- ZnGe2O5 [Cmcm]: r2SCAN meta-GGA Voigt–Reuss–Hill shear modulus 71.86 GPa, Young's modulus (Voigt–Reuss–Hill average) 192.4 GPa, maximum zone-centre vibrational frequency of the computational cell 861.6 1/cm, Poisson's ratio from the Hill-averaged bulk and shear moduli 0.339, speed of sound (longitudinal, polycrystalline) 7.216 km/s, polycrystalline transverse sound velocity 3.565 km/s